{"formula": "AlFe₂Mn", "sg": "I4/mmm", "xc": "PBEsol+DMFT", "largest paramagnetic-state d-shell local moment at long times [μB]": 2.319, "largest equal-time local magnetic moment of any d shell [μB]": 2.782}
{"formula": "CuRhZrSi₂", "sg": "I4̄m2", "xc": "PBEsol+DMFT", "largest paramagnetic-state d-shell local moment at long times [μB]": 0.051, "largest equal-time local magnetic moment of any d shell [μB]": 1.129}
{"formula": "NbHf₂TiO₈", "sg": "P1", "case": "neutral hafnium self-interstitial, cell size N_atoms = 36", "xc": "PBEsol+DMFT", "largest paramagnetic-state d-shell local moment at long times [μB]": 0.871, "largest equal-time local magnetic moment of any d shell [μB]": 1.538}
{"formula": "NiLaO₃", "sg": "C2/c", "case": "(010) facet, d_slab = 5.4 Å", "xc": "PBEsol+DMFT", "largest paramagnetic-state d-shell local moment at long times [μB]": 0.976, "largest equal-time local magnetic moment of any d shell [μB]": 1.367}
{"formula": "Fe5Co4Ge", "sg": "C2/m", "case": "(100) surface, 11.5 Å film", "xc": "PBEsol+DMFT", "largest paramagnetic-state d-shell local moment at long times [μB]": 2.753, "largest equal-time local magnetic moment of any d shell [μB]": 2.901}
{"formula": "Ni₆PdCo₂", "sg": "C2/m", "xc": "PBEsol+DMFT", "largest paramagnetic-state d-shell local moment at long times [μB]": 1.437, "largest equal-time local magnetic moment of any d shell [μB]": 1.807, "quasiparticle mass enhancement": 3.089}
{"formula": "RuTiSr₂O₆", "sg": "Fm3̄m", "case": "substitutional aluminum on the ruthenium site, on 1 of 4 sublattice sites", "xc": "PBEsol+DMFT", "largest paramagnetic-state d-shell local moment at long times [μB]": 1.761, "largest equal-time local magnetic moment of any d shell [μB]": 2.168}
{"formula": "D03 GaFe₃", "case": "substitutional tin on the iron site (next to 4 Fe and 4 Ga), on 1 of 24 sublattice sites", "xc": "PBEsol+DMFT", "largest paramagnetic-state d-shell local moment at long times [μB]": 2.370, "largest equal-time local magnetic moment of any d shell [μB]": 2.639}